First-principles data

Crystal	Symmetry	Case	Functional	Remark	Result
1/4 Rh4F20(s) → RhF5(g)	-	molecular solid crystallizing in P21/c, primitive cell containing 2 formula units	rev-vdW-DF2	this method missed its lab check on differences between like compounds; a free molecule has an imaginary mode; a free molecule's electronic state is unsure; this functional's sublimation energies depend on the pseudopotentials	energy of sublimation in the static-lattice approximation 151.1 kJ/mol; sublimation enthalpy ΔH_sub at 298 K 144.9 kJ/mol
Cu2Al3	P-3m1	interstitial Cu	RPBE + transition-state theory with r2SCAN vibrations	the same calculation in r2SCAN missed its lab check on diffusion in compounds; a lower path may exist	base-10 logarithm of the c-axis defect diffusivity in cm²/s at 300 °C -12.0
amorphous Ga-Zn oxide (Ga:Zn = 1:5)	-	O atom (neighbours Ga at 1.81 Å (which has 4 O), Zn at 1.93 Å (3 O), Zn at 2.00 Å (5 O); 2.7 Å from the defect) at interstitial H (charge 0; as H on metal; nearest metals Zn at 1.6 Å, Zn at 1.7 Å, Zn at 2.6 Å, Zn at 2.7 Å and Ga at 3.3 Å)	HSE06 on r2SCAN geometries	a learned potential made the glass; the structure isn't a minimum in HSE06; this form is never the stable one in HSE06	integrated s spin density within the atom's PAW sphere 0.003 electrons; p-projected spin density integrated over the atomic PAW sphere 0.111 electrons
oxygen vacancy with incorporated hydrogen near the interface between amorphous Al2O3 and the amorphous InGaZnO4 beneath it	-	2.4 Å deep in a-InGaZnO4, measured from interface 1	TASK	one site in one model; one charge is only metastable; the passivant doesn't stay bonded at the defect; a nearby site is lower; a lower state of another sort isn't counted; includes a wider rearrangement of the stack; its depth differs with its charge; the same calculation in HSE06 missed its lab check	thermodynamic transition level ε(+3/+2) relative to the valence band maximum of amorphous InGaZnO4 3.63 eV